Calculated properties

formula, symmetry, case, functional, remark, result
Cu, Fm-3m, "cleavage through a sheet of S on Cu sites in the (111) plane, 9.04 S per nm² or 1 per 2 primitive cells of the plane, neutral cell, cut between atomic planes 2.06 Å apart", r2SCAN+rVV10 on r2SCAN geometries, the same calculation in r2SCAN missed its lab check, "relaxed ΔW_sep per S atom (bulk-to-surface E_seg, negative if embrittling) -1.36 eV; change in relaxed work of separation ΔW_sep/W_sep,0 relative to the pure crystal -52.8 %"
sinoite (Si₂N₂O), -, "Mn_Si defect, charge -1, spin 2, about C1 symmetry, nucleus: Si with 1 O at 1.62 Å and 3 N at 1.68 to 1.74 Å, 3.01 Å from the atom with the most spin", r2SCAN on HSE06 geometries, -, spin density integrated over the atom's Voronoi cell 0.013 electrons
HfO₂, -, "hafnium recoil atom, monoclinic baddeleyite structure, axes a < b < c, β = 99°, bonded to 7 O, 192-atom cell at 0 K, kicked along [-1 -0.09 0.02], 47° from pointing at a bonded neighbour, on a line that passes 0.8 Å from the O atom 3.5 Å ahead", r2SCAN molecular dynamics, -, max. PKA displacement (E_PKA = 35.7 eV) 3.43 angstrom; max. PKA displacement (E_PKA = 42.8 eV) 3.69 angstrom; max. PKA displacement (E_PKA = 46.9 eV) 3.81 angstrom; max. PKA displacement (E_PKA = 51.4 eV) 4.86 angstrom
Zr, P63/mmc, "Mn on Zr's site at the prismatic ⟨a⟩ edge dislocation, Burgers vector 1/3⟨11-20⟩, line along [0001], glide plane (1-100), one defect per 10.2 Å of line", r2SCAN on PBEsol geometries, this method missed its lab check in other metals, binding energy to the dislocation (positive = attractive) -0.13 eV
non-crystalline Ga₂O₃, -, "Ga atom (bonded to 5 O at 1.82 to 1.99 Å), defect-free, quenched sample 5", r2SCAN meta-GGA, such values missed their lab check; a learned potential made the glass, ⁷¹Ga C_Q 6.8 MHz; EFG asymmetry parameter η 0.67
interstitial N₂ molecule in a-InZnO with In:Zn = 2:1, -, mean over sites beside voids, HSE06 hybrid DFT, a learned potential made the glass; not checked against measurements; a lower hop is often missed; one hop doesn't show how mobile it is, minimum activation energy for a single N₂ diffusion jump in the 0 charge state 1.28 eV
Ti(CH₃)Cl₃* → Ti(CH₂)Cl₃* + H* step on Al-terminated Al₃Ti(110) at a CH₃ precoverage of 7.1 nm⁻², -, 1.4 nm² cell, RPBE//rev-vdW-DF2, "an adsorbed state may be short-lived; the layer has a lower arrangement that the search missed; the layer rearranges into a higher form than its reference, and a lower one may exist; the search may have missed a lower arrangement of the layer; the layer is metastable; a lower path may have been missed; the reactant is unbound in this method, so this means little", Ea from the adsorbed reactant 3.39 eV
gaseous MoCl2, -, name: molybdenum dichloride, binary-encounter-Bethe (BEB) theory on Hartree-Fock orbitals with an ωB97M-V threshold, not checked against measurements, total electron-impact ionization cross section at 10 eV 0.0806 Å²